Calculated properties

Compound & Case & Functional & Remark & Result \\
\hline
gas-phase reaction Ni(CH2CHCH2)Cp → Ni + cyclo[CH(CH2CHCH2)CHCHCHCH] & - & r²SCAN-D4//PBE0-D3(BJ) & the same calculation in ωB97M-V missed its lab check on main-group barriers; the saddle lies below the separated products; the products need a change of spin & one-step enthalpy of activation, 298 K 182.5 kJ mol⁻¹ \\
gas-phase reaction BMe2(NHEt) → BMe2(NH2) + C2H4 & - & ωB97M(2)//PBE0-D3(BJ) & not checked against measurements & Δ‡H at 298 K (one step) 355.9 kJ mol⁻¹ \\
gas-phase ligand exchange between Ga(CH$_3$)$_3$ and BCl$_3$ to form Ga(CH$_3$)$_2$Cl and BCl$_2$CH$_3$ & - & r²SCAN-D4//ωB97X-D3(BJ) & not checked against measurements & activation enthalpy at 298 K relative to the separated reactants on the singlet surface 14.4 kJ mol⁻¹ \\
the gas-phase silylation Al(CH3)2Cl + Si2H6 → Al(SiH3)(CH3)2 + SiH3Cl & - & PW6B95-D3(BJ)//ωB97X-D3(BJ) & not checked against measurements & activation enthalpy at 298 K relative to the separated reactants on the singlet surface 126.1 kJ mol⁻¹ \\
the gas-phase reaction Zr(iBu)Cl3 → ZrHCl3 + Me2C=CH2 & - & ωB97M-V//PBE0-D3(BJ) in PySCF & not checked against measurements; the saddle lies below the separated products & Δ‡H at 298 K (one step) 97.0 kJ mol⁻¹ \\
the gas-phase reaction MoOF4 + Si(OH)(OSiH3)3 → MoO(OH)F3 + SiF(OSiH3)3 & second reactant: a molecular model of a lone silanol; surface modeled: silica & ωB97M-V//ωB97X-D3(BJ) & not checked against measurements & activation enthalpy at 298 K relative to the separated reactants on the singlet surface 6.1 kJ mol⁻¹ \\
the gas-phase reaction Al(CH3)3 + Si(NH2)4 → Al(CH3)2(NH2) + Si(CH3)(NH2)3 & second reactant: a molecular model of an amino group; surface modeled: silicon nitride & ωB97M-V//ωB97X-D3(BJ) & not checked against measurements & activation enthalpy at 298 K relative to the separated reactants on the singlet surface 29.2 kJ mol⁻¹ \\
gas-phase reaction SiH2I2 + NH3 → SiH2I(NH2) + HI & - & PBE0-D3(BJ) & not checked against measurements; the saddle lies below the separated products; the barrier from the reactants' complex may be much higher & single-step enthalpy barrier at 298 K from separated reactants 6.8 kJ mol⁻¹; Eyring activation entropy of one step at 298 K and 1 bar, with separated reactants as reference -142 J/(mol K) \\
vapor-phase conversion of RuCl₄ to Ru(N(CH₃)₂)Cl₃ by ligand exchange with SiH₃N(CH₃)₂ (byproduct SiH₃Cl) & - & PBE0-D3(BJ)//ωB97X-D3(BJ) (ωB97X-V for some structures) & not checked against measurements; a ground state's spin is unsure & activation enthalpy at 298 K relative to the separated reactants on the singlet surface -39.1 kJ mol⁻¹ \\
gas-phase reaction SiH(NMe2)3 + HF → SiF(NMe2)3 + H2 & - & r²SCAN-D4//PBE0-D3(BJ) & not checked against measurements; the barrier from the reactants' complex may be much higher & single-step enthalpy barrier at 298 K from separated reactants 86.6 kJ mol⁻¹ \\
the gas-phase reaction Ge(NEt2)2 → Ge(NHEt)(NEt2) + C2H4 & - & ωB97M-V//PBE0-D3(BJ) & not checked against measurements & Δ‡H at 298 K (one step) 266.0 kJ mol⁻¹; single-step Gibbs free energy barrier at 298 K and 1 bar 266 kJ mol⁻¹; single-step Gibbs free energy barrier at 500 K and 1 bar 266 kJ mol⁻¹; single-step Gibbs free energy barrier at 700 K and 1 bar 266 kJ mol⁻¹ \\
the gas-phase reaction Si(CH3)3(N(CH3)2) + Si(NH2)4 → Si(CH3)3(NHSi(NH2)3) + HN(CH3)2 & second reactant: a molecular model of an amino group; surface modeled: silicon nitride & r²SCAN-D4//ωB97X-D3(BJ) & not checked against measurements & activation enthalpy at 298 K relative to the separated reactants on the singlet surface 118.2 kJ mol⁻¹ \\
gas-phase reaction SeHEt → SeH2 + C2H4 & - & ωB97M-V//PBE0-D3(BJ) & not checked against measurements & Δ‡H at 298 K (one step) 266.3 kJ mol⁻¹; single-step Gibbs free energy barrier at 298 K and 1 bar 268 kJ mol⁻¹; single-step Gibbs free energy barrier at 500 K and 1 bar 269 kJ mol⁻¹; single-step Gibbs free energy barrier at 700 K and 1 bar 270 kJ mol⁻¹ \\
gas-phase oxidative addition Ir(MeCp) + H2O → IrH(MeCp)(OH) & - & PW6B95-D3(BJ)//ωB97X-D3(BJ) & the same calculation in ωB97M-V missed its lab check on activation energies; strong spin-orbit coupling is left out & activation enthalpy at 298 K relative to the separated reactants on the singlet surface -59.7 kJ mol⁻¹ \\
the gas-phase oxidative addition MoI4 + NH3 → MoH(NH2)I4 & - & PW6B95-D3(BJ)//ωB97X-D3(BJ) & the same calculation in ωB97M-V missed its lab check on activation energies & activation enthalpy at 298 K relative to the separated reactants on the singlet surface 152.4 kJ mol⁻¹ \\
the gas-phase reaction In(iBu)3 → InH(iBu)2 + Me2C=CH2 & - & PBE0-D3(BJ) & not checked against measurements & Δ‡H at 298 K (one step) 120.2 kJ mol⁻¹; one-step activation entropy at 298 K and 1 bar -19 J/(mol K) \\
the gas-phase reaction PH2(OiPr) → PH3 + Me2CO & - & CCSD(T)//PBE0-D3(BJ) & not checked against measurements & Δ‡H at 298 K (one step) 311.4 kJ mol⁻¹ \\
gas-phase reaction Hf(NEt2)4 → Hf(NHEt)(NEt2)3 + C2H4 & - & ωB97M-V//PBE0-D3(BJ) & not checked against measurements & Δ‡H at 298 K (one step) 263.8 kJ mol⁻¹; single-step Gibbs free energy barrier at 298 K and 1 bar 268 kJ mol⁻¹; single-step Gibbs free energy barrier at 500 K and 1 bar 270 kJ mol⁻¹; single-step Gibbs free energy barrier at 700 K and 1 bar 271 kJ mol⁻¹ \\
gas-phase reaction SiCl3N(C(CH3)(NCH(CH3)2))(CH(CH3)2) → CH3CH(CH3)NC(CH3)NC(CH3)CH3 + SiHCl3 & - & optB88-vdW//PBE0-D3(BJ) & the same calculation in ωB97M-V missed its lab check on main-group barriers & one-step enthalpy of activation, 298 K 184.9 kJ mol⁻¹ \\
gas-phase reaction Ti(C5Me5)(OMe)3 + NH3 → Ti(NH2)(OMe)3 + C5Me5H & - & ωB97M(2)//PBE0-D3(BJ) & not checked against measurements; the barrier from the reactants' complex may be much higher & single-step enthalpy barrier at 298 K from separated reactants 177.5 kJ mol⁻¹ \\
the gas-phase reaction GaMe2(StBu) → GaMe2(SH) + Me2C=CH2 & - & CCSD(T)//PBE0-D3(BJ) & not checked against measurements & Δ‡H at 298 K (one step) 247.4 kJ mol⁻¹ \\
the gas-phase oxidative addition Rh(Me-amd)(CO)2 + SiH4 → RhH(Me-amd)(SiH3)(CO)2 & Me-amd: N,N'-dimethylacetamidinate & ωB97M-V//ωB97X-D3(BJ) & this method missed its lab check on activation energies & activation enthalpy at 298 K relative to the separated reactants on the singlet surface 43.2 kJ mol⁻¹ \\
gas-phase reaction Al(CH3)BrCl → AlCl + CH3Br & - & ωB97M-V//PBE0-D3(BJ) & this method missed its lab check on main-group barriers; the program warned about an electronic state & one-step enthalpy of activation, 298 K 419.0 kJ mol⁻¹ \\
gas-phase reaction Mo(CO)5 + Si(OH)(OSiH3)3 → MoH(OSi(OSiH3)3)(CO)5 & second reactant: a molecular model of a lone silanol; surface modeled: silica & ωB97M-V//ωB97X-D3(BJ) & not checked against measurements & activation enthalpy at 298 K relative to the separated reactants on the singlet surface 61.2 kJ mol⁻¹ \\